Calculated properties

low-density a-InGaZnO$_4$ (ρ = 5.53 g/cm³), Ga atom (bonded to 4 O; 3.73 Å from the defect) at an O vacancy holding one H (charge +1; as H on metal; the missing O was bonded to 1 Ga and 2 Zn; nearest metals Ga at 1.7 Å, Zn at 2.0 Å, Ga at 3.0 Å, Zn at 3.1 Å and Ga at 3.7 Å) by HSE06 on r2SCAN geometries (remark: such values missed their lab check; a learned potential made the glass) → ⁷¹Ga quadrupole coupling constant (C_Q) -17.8 MHz